Si(100)-(2×1):Cl with one Cl on each dimer atom, etch step (*Si)SiCl3 → *SiCl + SiCl2(g) (SiCl2 leaving; once the site has reacted with 2 HCl), 1.18 nm² cell by transition-state theory on rev-vdW-DF2//r²SCAN+rVV10 (remark: r2SCAN+rVV10 missed its lab check on barriers; includes the strain of a crowded layer) -> log10 of the first-order rate constant k (s⁻¹) for crossing the barrier at 25 °C -11.1, log10 of the first-order rate constant k (s⁻¹) for crossing the barrier at 250 °C -0.7, log10 of the first-order rate constant k (s⁻¹) for crossing the barrier at 600 °C 4.8
α-cristobalite SiO2(101) with single silanols (one OH per surface Si) at 4.9 per nm², reaction O-HfCl(OH)2* + H2O → O-Hf(OH)3* + HCl (co-reactant's ligand exchange; following O-H* + HfCl4 → O-HfCl3* + HCl and then O-HfCl3* + H2O → O-HfCl2(OH)* + HCl and then O-HfCl2(OH)* + H2O → O-HfCl(OH)2* + HCl; the grafted Hf is bonded to one O and one OH of the surface), 1.63 nm² cell by transition-state theory on HSE06-D3(BJ)//r²SCAN+rVV10 (remark: r2SCAN+rVV10 missed its lab check on barriers; the products lie above the transition state; the saddle may be that of another motion) -> log10 of the surface reaction rate constant in s⁻¹, starting from the adsorbed state, at 300 °C 6.3, log10 of the surface reaction rate constant in s⁻¹, starting from the adsorbed state, at 400 °C 7.3
otherwise H-saturated Si(001)(2×1), reaction AsH2* + H* → AsH* + H2(g) (elimination from an adsorbed fragment; the group's H leaves with the other site's H) at the two atoms of one dimer (Ge-AsH2 and Ge-H), 2.36 nm² cell by transition-state theory on RPBE//r²SCAN+rVV10 (remark: not checked against measurements; a spin crossing wasn't calculated) -> base-10 logarithm of the barrier-crossing rate constant in s⁻¹ at 400 °C 2.3, base-10 logarithm of the barrier-crossing rate constant in s⁻¹ at 600 °C 5.0, base-10 logarithm of the barrier-crossing rate constant in s⁻¹ at 800 °C 6.8, base-10 logarithm of the barrier-crossing rate constant in s⁻¹ at 1000 °C 8.0